Simulation summary

Within PBE, Y$_2$PtZn intermetallic (space group P4/mmm, No. 123) (biaxially strained by +1% in the (001) plane) (remark: without LO-TO splitting) is found to have a highest optical phonon frequency at Γ of 182 cm-1.

Within PBEsol, RhCo intermetallic (space group R$\bar{3}$m, No. 166) (uniaxially strained by +2% along [1$\bar{1}$00]) is found to have an a-axis length of 2.639 Å, a lattice parameter c of 12.44 Å, a density ρ of 10.89 g/cm^3, a mean distance to the closest neighbouring atom of 2.565 Å, a shortest bond length from Co to its first coordination sphere of 2.565 Å and a maximum first-shell bond length around cobalt of 2.639 Å.